First-principles data

Task: estimate the r²SCAN+rVV10 result for montroseite vanadium(III) oxyhydroxide (remark: the magnetic order is undecided).
Answer: magnetic moment 0.50 μB/atom

Q: What does PBE give for monoclinic Mn<sub>5</sub>O<sub>8</sub>H<sub>3</sub>Br<sub>2</sub> [Pm]?
A: The magnetic moment is 0.00 μB/atom.

Q: What does PBE give for orthorhombic ThAs<sub>2</sub>O<sub>7</sub> [Cmcm]?
A: The magnetic moment is 0.00 μB/atom.

Q: What does r²SCAN give for tetragonal Ni<sub>4</sub>Mn<sub>4</sub>Li<sub>3</sub>Ge<sub>4</sub> [I-42m]?
A: The magnetic moment is 1.01 μB/atom.

Q: What does r²SCAN+rVV10 give for monoclinic Ni<sub>2</sub>BiLaO<sub>6</sub> [C2/m]?
A: The magnetic moment is 0.00 μB/atom.

Q: What does r²SCAN+rVV10 give for monoclinic Hf<sub>2</sub>PoBr<sub>6</sub> [C2/m]?
A: The magnetic moment is 0.00 μB/atom.

Task: estimate the r²SCAN result for Co2Ga2S5 [C2].
Answer: magnetic moment 0.00 μB/atom

Q: What does r²SCAN+rVV10 give for Cl [Cmce]?
A: The magnetic moment is 0.00 μB/atom.

Q: What does r²SCAN give for tetragonal NbTiC<sub>2</sub> [I4<sub>1</sub>/amd]?
A: The magnetic moment is 0.00 μB/atom.

Q: What does PBE give for rhombohedral Ag<sub>4</sub>SrSb<sub>2</sub> [R-3m]?
A: The magnetic moment is 0.00 μB/atom.

Q: What does HSE06+D3 give for rhombohedral titanium dichloride (TiCl<sub>2</sub>) [R-3m]?
A: The magnetic moment is 0.00 μB/atom.

Task: estimate the r²SCAN+U result for tetragonal ThMn<sub>2</sub>RaO<sub>6</sub> [P4/mmm].
Answer: magnetic moment 0.80 μB/atom